ZnAuSrAs2 (I-4m2, No. 119) / MS2 (remark: doubtful: it includes the strain energy of another functional's geometry) / formation energy -0.5 eV/atom
TiZr2HfO8 (I4/mmm, No. 139) / r2SCAN / formation energy -3.6 eV/atom
Zn2SnPbW2O12 (P-3) / PBEsol / formation energy -1.7 eV/atom
Zn3Mg2Se3Te2 (R3m, No. 160) / TM (remark: doubtful: it includes the strain energy of another functional's geometry) / formation energy -0.7 eV/atom
LiCuPdLa (R3m, No. 160) / PET-OMat-S (machine-learned potential) / formation energy -0.4 eV/atom
La2PbO4 (Cmcm, No. 63) / PBEsol / formation energy -2.7 eV/atom
Ni2WTiHf2Si6 (Cm, No. 8) / PBEsol / formation energy -0.5 eV/atom
Co3PtNi2 (P2/m) / HSE06 (remark: doubtful: the cell isn't fully relaxed) / formation energy -0.3 eV/atom
Re3Se2Te4 (P3m1, No. 156) / rev-vdW-DF2 / formation energy 0.2 eV/atom
SnHfS2Te2 (Imma, No. 74) / PBEsol / formation energy -0.6 eV/atom
ScRbS2 (P63/mmc, No. 194) / LDA / formation energy -1.9 eV/atom
CdPt4Zn3 (I4/mmm) / r2SCAN / formation energy -0.5 eV/atom
InGeTe3 (R-3) / PBEsol+D3(BJ) (remark: doubtful: it includes the strain energy of another functional's geometry) / formation energy -0.1 eV/atom
TaSiC2 (P-4m2) / RPA@r2SCAN / formation energy 0.2 eV/atom
Al3TaTi2 (Cmmm, No. 65) / vdW-DF3-opt2 (remark: doubtful: it includes the strain energy of another functional's geometry) / formation energy -0.4 eV/atom
CdAgSbS4 (P1, No. 1) / r2SCAN / formation energy -0.2 eV/atom
PdCo2Mn (P3m1, No. 156) / rMS-RPBEl (remark: doubtful: it includes the strain energy of another functional's geometry) / formation energy 0.1 eV/atom
Au5HfY4 (P4/mmm, No. 123) / PBEsol / formation energy -0.8 eV/atom
Zn2Hg3Se5 (Cm, No. 8) / vdW-DF2 / formation energy -0.3 eV/atom
Nb2VAu2 (I4/mmm) / LDA (remark: doubtful: it includes the strain energy of another functional's geometry) / formation energy -0.1 eV/atom
MgPSe3 (R-3, No. 148) / r2SCAN+D3(BJ) / formation energy -0.7 eV/atom
PtPd3Ta4 (Fmm2, No. 42) / MACE-MPA-0 (machine-learned potential) / formation energy -0.3 eV/atom
AgCo3Ru (R3m, No. 160) / PET-OMat-S (machine-learned potential) / formation energy 0.3 eV/atom
SnMo2Ge (R3m, No. 160) / r2SCAN+rVV10 (remark: doubtful: it includes the strain energy of another functional's geometry) / formation energy 0.3 eV/atom